formula	case	functional	remark	Sb 3d5/2 BE (vs. E_vac of the adsorbate-free surface, one-point calibration to experiment) [eV]
α-cristobalite SiO2(101) slab with single (Q3) silanols at a coverage of 4.9 nm⁻²	Sb atom (in I2Sb; bonded to 2 I, and to O of the surface) of the adsorbed product of the step O-H* + SbI3 → O-SbI2* + HI, surface coverage 0.61 nm⁻²	PBEsol ΔSCF on r2SCAN+rVV10 geometries	its lab check passed, but had no case like this; its calibration, in a metal, may not carry over; the product may have lower forms; less sure, as electrons probably drifted into a level that the hole pulls down	536.14
hydroxylated (0001) surface of α-Al2O3 with a bridging OH density of 15.3 nm⁻²	Sb atom (in C4H12N2Sb; bonded to 2 N, and to O of the surface) of the adsorbed product of the step O-H* + Sb(NMe2)3 → O-Sb(NMe2)2* + HNMe2, surface coverage 0.73 nm⁻²	r2SCAN ΔSCF on r2SCAN+rVV10 geometries	its lab check passed, but had no case like this; its calibration, in a metal, may not carry over; the product may have lower forms; less sure, as electrons probably drifted into a level that the hole pulls down	534.03